Computed values

| Formula | Space group | Case | Functional | Result |
|---|---|---|---|---|
| monoclinic Ag2NiCr2S6 | C2/m | - | r2SCAN | average volume of silver atoms by Bader partitioning 25.2 Å^3; average volume of nickel atoms by Bader partitioning 9.0 Å^3; average volume of chromium atoms by Bader partitioning 9.4 Å^3; average volume of sulfur atoms by Bader partitioning 22.8 Å^3 |
| tetragonal Ra3Pa2O7 | I4/mmm | - | r2SCAN | d_NN(Pa–O) 2.24 Å; d_NN(Ra–O) 2.65 Å |
| Zr2Ni4AlSb | P-3m1 | - | r2SCAN | L* 75; a* value -3; color parameter b* -2; chroma (C*_ab) 3 |
| tetragonal TiTaCrRu | P4mm | 99Ru Mössbauer parameters | r2SCAN | isomeric shift of ruthenium referred to Ru metal 0.04 mm/s; Ru quadrupole coupling constant -0.21 mm/s; principal EFG component V_zz at the Ru site -2.76 ×10²¹ V/m²; Ru quadrupolar asymmetry parameter η_Q 0.00 |